Calculated properties

- NbOI₂-structured monolayer NbOCl₂, -4% in-plane biaxial strain, relaxed starting from a polar phase: LDA (remark: not checked against measurements; it has no polar well) lattice constant along the metal-oxygen chain axis 3.668 Å, lattice constant along the halogen-bridged axis 6.327 Å, out-of-plane distance Δz between the two surface atomic planes 3.89 Å, metal dimerization (long minus short metal-metal distance across the halogen bridges) 0.637 Å, 2D stress along the metal-oxygen chain axis (positive if tensile) -7.57 N/m, 2D stress along the halogen-bridged axis (positive if tensile) -2.90 N/m
- an NbOI2-type monolayer of NbOBr2, at +2% biaxial strain, relaxed from a polar start: r2SCAN (remark: not checked against measurements) lattice constant along the metal-oxygen chain axis 3.963 Å, lattice constant along the halogen-bridged axis 7.174 Å, out-of-plane distance Δz between the two surface atomic planes 4.16 Å, metal dimerization (long minus short metal-metal distance across the halogen bridges) 1.052 Å, in-plane 2D electric polarization 193 pC/m, Z_eff per metal atom over its polar displacement 8.9 e